First-principles data

According to PBE, wurtzite lithium bromide(10-10) surface (film thickness 7.2 Å) has a calculated energy band gap of 5.03 eV. Measurements on bulk LiBr (NaCl structure, Fm-3m) find a band gap of 7.6 eV. At the r2SCAN+D3(BJ) level, a (001) surface slab of copper (slab thickness of about 7 Å) shows an electronic density of states near the Fermi level (within about 0.2 eV) of 0.348 states/eV per atom. According to rev-vdW-DF2, trigonal iron(III) iodide (P-31m) has an electronic density of states near the Fermi level (within about 0.4 eV) of 0.859 states/eV per atom, a spin polarisation in the vicinity of the Fermi level of -54.39 % and a largest atomic spin magnetic moment of 1.056 μB. According to rev-vdW-DF2, an atomically thin sheet of rhombohedral ordered In0.5Ga0.5S (R3m) (4L) (remark: doubtful) has a VBM depth below vacuum of 5.36 eV. At the RPBE level, a neutral F interstitial in Ge3SiO8 (P2) (24-atom cell) shows a M_tot per cell of 1 μB and a largest atomic spin magnetic moment of 0.506 μB. At the PBEsol+U level, orthorhombic HfTi2GeO8 (Pmmm) shows a calculated width of the largest electronic gap close to E_F of 1.427 eV and a calculated gap between the highest occupied and lowest unoccupied levels of 1.427 eV. According to PBE+D3(BJ), the point defect V_Se^{0} (next to 3 Mo) in hexagonal TaMoSe4 (P-6m2) (24-atom supercell at -0.75% (0001) epitaxial strain) has an electronic density of states near the Fermi level (within about 0.4 eV) of 0.468 states/eV per atom. According to LDA, hexagonal ordered Hf0.5Zr0.5C(11-20) surface (P-6m2) (film thickness 10.0 Å) has an electronic density of states near the Fermi level (within about 0.2 eV) of 0.396 states/eV per atom. At the PBEsol+D3(BJ) level, monoclinic ordered Hg0.25Zn0.75S(010) surface (Cm) (film thickness 7.7 Å) shows a calculated energy band gap of 2.00 eV. According to PBEsol, orthorhombic hafnium oxide(001) surface (Pbca) (film thickness 5.1 Å) has a calculated energy band gap of 3.16 eV. In experiments on bulk HfO2 (monoclinic, P21/c), the band gap is 5.7 eV. At the PBE level, the point defect C_i^{0} in rock-salt scandium monosulfide (in the sulfur-rich limit, using a cell of 32 atoms) shows an E_form of 3.17 eV. According to PBE, CrSi2-type tantalum digermanide(0001) surface (film thickness 6.7 Å) has an electronic density of states near the Fermi level (within about 0.2 eV) of 0.943 states/eV per atom.